crystal  system  method  remark  result
α-cristobalite SiO2(101) with 4.9 F per nm²  etch step (*O)2SiF2 + ClF3(g) → (*O)SiF3 + *OClF2 (ClF3 breaking the Si-O back bond; once the site has reacted with 1 HF), 1.63 nm² cell  HSE06-D3(BJ)//r²SCAN+rVV10 with a ωB97M-V cluster correction  not checked against measurements  adsorption energy before reaction (negative if bound) -0.27 eV
H-covered Si(111)  reaction PH3(g) + H* → PH2* + H2(g) (exchange with a surface group; the two bonds swap partners) at a surface Si atom, 1.15 nm² cell  rev-vdW-DF2//r²SCAN+rVV10  not checked against measurements  adsorption energy before reaction (negative if bound) -0.13 eV; reaction energy (from the separated reactants to the separated products) -0.34 eV; reaction energy (from the separated reactants to the adsorbed products, before desorption) -0.38 eV; desorption energy of the gaseous product 0.04 eV